Simulation summary

PBEsol gives Sc2SbAsO6 (space group R3m) (+0.8% biaxial strain in the (10-10) plane) a lowest optical phonon frequency at Γ (imaginary shown as negative) of 61.11 cm^-1.